DFT results

[r²SCAN+rVV10] GeS₂ (amorphous), reaction Ge-S + HF → Ge-F + H-S of one molecule with one Ge-S bond, with the unreacted molecule near a typical 2.23 Å bond between the Ge to be attacked (4 S neighbors) and the leaving S (2 Ge neighbors, bond angle 109°) (remark: a learned potential made the glass): Bader atomic charge Q of the attacked germanium centre = 1.39 e, Bader charge of the leaving sulfur = -0.72 e, Bader effective charge of the F atom originating from the molecule = -0.79 e, net Bader charge on the transferring H = 0.72 e